ωB97M-V/SMD//B3LYP-D4 with 12 explicit outer waters gives aqueous [Sn(C2H3O2)(OH)4(H2O)]⁻ (octahedral, singlet, ligand bound by 1 carboxyl O; ligand, in any protonation state: acetate) a total IAO charge on the outer water molecules of -0.36 e.
ωB97M-V/SMD//B3LYP-D4 with 12 explicit outer waters gives [Ce(C2H4O7P2)(H2O)4]⁻ dissolved in water (roughly pentagonal bipyramidal, doublet, ligand bound by 3 phosphoryl O, protonated at alcohol O; ligand, in any protonation state: 1-hydroxyethane-1,1-diphosphonate) a total IAO charge on the outer water molecules of -0.30 e.
ωB97M-V/SMD//B3LYP-D4 with 12 explicit outer waters predicts that the [Ca(C2H3O2)(OH)(H2O)4] species in an aqueous medium (capped octahedral, singlet, ligand bound by 2 carboxyl O; ligand, in any protonation state: acetate) has a total IAO charge on the outer water molecules of -0.10 e.
ωB97M-V/SMD//B3LYP-D4 with 12 explicit outer waters gives the [B(C2H3O2)2(OH)(H2O)] species in an aqueous medium (tetrahedral, singlet, ligand bound by 2 carboxyl O; ligand, in any protonation state: acetate) a total IAO charge on the outer water molecules of 0.07 e.
ωB97M-V/SMD//B3LYP-D4 with 12 explicit outer waters gives aqueous [Ce(C5HF6O2)(H2O)6]²⁺ (square antiprismatic, doublet, ligand bound by 2 carbonyl O; ligand, in any protonation state: hexafluoroacetylacetonate) a total IAO charge on the outer water molecules of 0.60 e.
ωB97M-V/SMD//B3LYP-D4 with 12 explicit outer waters predicts that aqueous [Mn(C3H2O4)(OH)(H2O)4]⁻ (octahedral, sextet, ligand bound by 1 carboxyl O; ligand, in any protonation state: malonate) has a total IAO charge on the outer water molecules of -0.33 e.
ωB97M-V/SMD//B3LYP-D4 with 12 explicit outer waters predicts that Fe(C5H8NO4)(OH)(H2O)3⁺ (aq) (octahedral, sextet, ligand bound by 1 amine N and 1 carboxyl O, protonated at carboxyl O; ligand, in any protonation state: L-glutamate) has a total IAO charge on the outer water molecules of 0.29 e.
ωB97M-V/SMD//B3LYP-D4 with 12 explicit outer waters predicts that aqueous [Ni(CH2N5)2(OH)(H2O)3]⁻ (octahedral, triplet, ligand bound by 2 ring N; ligand, in any protonation state: 5-aminotetrazolate) (remark: a species may have a lower form) has a total IAO charge on the outer water molecules of -0.25 e.
ωB97M-V/SMD//B3LYP-D4 with 12 explicit outer waters gives the [Ga(NO3)3(H2O)3] species in an aqueous medium (octahedral, singlet, ligand bound by 3 O; ligand, in any protonation state: nitrate) a total IAO charge on the outer water molecules of 0.32 e.
ωB97M-V/SMD//B3LYP-D4 with 12 explicit outer waters predicts that [Sb(C2O4)(OH)4]⁻ dissolved in water (octahedral, singlet, ligand bound by 2 carboxyl O; ligand, in any protonation state: oxalate) has a total IAO charge on the outer water molecules of -0.24 e.
ωB97M-V/SMD//B3LYP-D4 with 12 explicit outer waters predicts that aqueous [Mn(NH3)5(H2O)]³⁺ (octahedral, quintet) has a total IAO charge on the outer water molecules of 0.44 e.
ωB97M-V/SMD//B3LYP-D4 with 12 explicit outer waters predicts that [Ru(NH3)6(H2O)]⁴⁺ in aqueous solution (capped-trigonal-prismatic geometry, singlet state) has a total IAO charge on the outer water molecules of 0.70 e.
ωB97M-V/SMD//B3LYP-D4 with 12 explicit outer waters predicts that aqueous [Au(C10H13N2O8)(OH)]³⁻ (linear, singlet, ligand bound by 1 carboxyl O, protonated at amine N; ligand, in any protonation state: ethylenediaminetetraacetate) has a total IAO charge on the outer water molecules of -0.83 e.
ωB97M-V/SMD//B3LYP-D4 with 12 explicit outer waters predicts that the [VO(C3H2O4)(H2O)3] species in an aqueous medium (octahedral, doublet, ligand bound by 2 carboxyl O; ligand, in any protonation state: malonate) has a total IAO charge on the outer water molecules of 0.16 e.
ωB97M-V/SMD//B3LYP-D4 with 12 explicit outer waters gives [Cu(C5H7O2)2]⁻ dissolved in water (trigonal planar, singlet, ligand bound by 1 C and 2 carbonyl O; ligand, in any protonation state: acetylacetonate) a total IAO charge on the outer water molecules of -0.48 e.
ωB97M-V/SMD//B3LYP-D4 with 12 explicit outer waters gives the [RuO(C3H2O4)(H2O)3] species in an aqueous medium (octahedral, triplet, ligand bound by 2 carboxyl O; ligand, in any protonation state: malonate) a total IAO charge on the outer water molecules of 0.22 e.
ωB97M-V/SMD//B3LYP-D4 with 12 explicit outer waters predicts that aqueous [Ag(C2H4NO2)2]⁻ (linear, singlet, ligand bound by 2 amine N; ligand, in any protonation state: glycinate) has a total IAO charge on the outer water molecules of -0.56 e.
ωB97M-V/SMD//B3LYP-D4 with 12 explicit outer waters predicts that the [WO(C3H2O4)(OH)(H2O)2] species in an aqueous medium (octahedral, doublet, ligand bound by 2 carboxyl O; ligand, in any protonation state: malonate) has a total IAO charge on the outer water molecules of 0.16 e.